Calculated properties

Compound	Case	Method	Remark	¹¹⁵In NMR quadrupolar coupling parameter C_Q [MHz]	Electric field gradient asymmetry parameter
low-density amorphous InGaZnO4 (5.24 g/cm³)	In atom (bonded to 5 O at 2.07 to 2.26 Å), pristine, quenched model 5	r2SCAN	such values missed their lab check, which had only other elements; a learned potential made the glass	206	0.87